Calculations on N2H4* → NH2NH* + H* on Ru(0001) precovered with 5.9 NH/nm² (1.02 nm² cell) with harmonic transition-state theory on optB88-vdW//rev-vdW-DF2 (remark: the same calculation in rev-vdW-DF2 missed its lab check on clean surfaces' barriers; any barrier to entering the layer is left out) yield a log10(reaction probability per collision from the gas) at 300 °C, site blocking by the layer ignored of 0.0.
Calculations on the reaction Mo(C6H6)2* → Mo(cyclo[CCHCHCHCHCH])(C6H6)* + H* on Mo(110) precovered with 4.6 O per nm² (1.75 nm² cell) with harmonic transition-state theory on r²SCAN+rVV10//rev-vdW-DF2 (remark: the same calculation in rev-vdW-DF2 missed its lab check on clean surfaces' barriers; any barrier to entering the layer is left out; may be too fast, as any rise to the separated fragments isn't counted) yield a log10(reaction probability per collision from the gas) at 300 °C, site blocking by the layer ignored of 0.0.